Si$_3$N$_4$/GaN structure with polar interfaces, N vacancy (charge -1; 4.0 Å into the amorphous Si3N4 from the interface at the N face (000-1) of GaN; nearest its centre are Si at 1.3 Å, Si at 2.1 Å and N at 2.3 Å) in a stack by PBEsol on HSE06 geometries (remark: atoms' shifts narrowly missed their lab check; one small model of the interface; a bond of the stack has broken) => initial-state N 1s binding-energy shift caused by the defect (one atom 2.8 Å from the defect's centre) -0.35 eV, initial-state N 1s binding-energy shift caused by the defect (one atom 3.0 Å from the defect's centre, the lower in value of 2 sorts there) -0.38 eV, initial-state N 1s binding-energy shift caused by the defect (mean over 2 atoms 3.0 Å from the defect's centre, the higher in value of 2 sorts there) -0.24 eV, initial-state Si 2p binding-energy shift caused by the defect (one atom 3.0 Å from the defect's centre) -1.58 eV, initial-state Si 2p binding-energy shift caused by the defect (one atom 3.1 Å from the defect's centre, the lower in value of 2 sorts there) -0.35 eV, initial-state Si 2p binding-energy shift caused by the defect (one atom 3.1 Å from the defect's centre, the higher in value of 2 sorts there) -0.12 eV
Si3N4 on the polar faces of Al0.25Ga0.75N, N vacancy (charge +3; 5.3 Å into the amorphous Si3N4 from the interface at the N face (000-1) of Al0.25Ga0.75N; nearest its centre are N at 2.2 Å, Si at 2.4 Å and Si at 2.6 Å) in a stack by PBEsol on HSE06 geometries (remark: atoms' shifts narrowly missed their lab check; one small model of the interface; includes a wider rearrangement of the stack; atoms move off their sites) => initial-state N 1s binding-energy shift caused by the defect (one atom 2.2 Å from the defect's centre) 1.40 eV, initial-state Si 2p binding-energy shift caused by the defect (one atom 2.4 Å from the defect's centre) 1.07 eV, initial-state Si 2p binding-energy shift caused by the defect (one atom 2.6 Å from the defect's centre) 0.37 eV, initial-state N 1s binding-energy shift caused by the defect (one atom 2.7 Å from the defect's centre, the lower in value of 2 sorts there) 0.42 eV, initial-state N 1s binding-energy shift caused by the defect (one atom 2.7 Å from the defect's centre, the higher in value of 2 sorts there) 0.58 eV, initial-state N 1s binding-energy shift caused by the defect (one atom 2.8 Å from the defect's centre, the lower in value of 2 sorts there) 0.70 eV